Simulation summary

When a Ga atom (bonded to 5 O; 3.92 Å from the defect) at an O vacancy holding two H (charge 0; as two H on metals; the missing O was bonded to 1 In and 2 Ga; nearest metals Ga at 2.0 Å, Ga at 2.0 Å, In at 2.4 Å, Zn at 2.9 Å and Zn at 3.0 Å) in a-InGaZnO$_4$ is calculated with DFT (r2SCAN) (remark: not checked against measurements; a learned potential made the glass; with the core hole its sign may differ), the initial-state Ga 1s binding-energy shift (relative to its element's mean in the defect-free film) is 0.03 eV and the initial-state Ga 1s binding-energy shift (relative to the same atom without the defect) is -0.06 eV.